First-principles data

[PW91] ScYN₂ [No. 12], titanium atom occupying an yttrium lattice site, with 25% titanium: computed gap between filled and empty levels = 0.000 eV
[SevenNet-l3i5+D3(BJ) (machine-learned potential)] ordered Hf₀.₅Zr₀.₅S₂ [No. 12], sheet, layer number N = 1: cleavage energy = 0.38 J/m2
[DFT (PBE)] Al₂GaAs₂Sb (010) surface [No. 8], thickness t = 8.4 Å: computed smallest direct gap = 1.228 eV
[PET-OMat-S (machine-learned potential)] Si3C2Ge [C2], (100) surface, 15.2 Å film: surface energy = 0.96 J/m2